r²SCAN+rVV10 gives a surface Ti atom (bonded to H and 7 Si, and to C of the adsorbate; 0.1 Å below the adsorbate-free surface's top heavy atom) beside reacted Ta(NtBu)(NEt2)3 (split into C12H29N3Ta (on Si and Ti) and C4H10N (on Si and Ti)) on clean (001)-oriented C54 TiSi2 surface (at a coverage of 0.64/nm²) (remark: the thin slab distorts; the surface is metastable, as it has a lower form; other products may be lower) a bond distance R(Ti–H) of 2.14 Å, a minimum bond distance r_min(Ti–Si) of 2.47 Å, a maximum bond distance r_max(Ti–Si) of 2.84 Å and a distance from surface Ti to the bonded C atom of the adsorbate of 2.75 Å.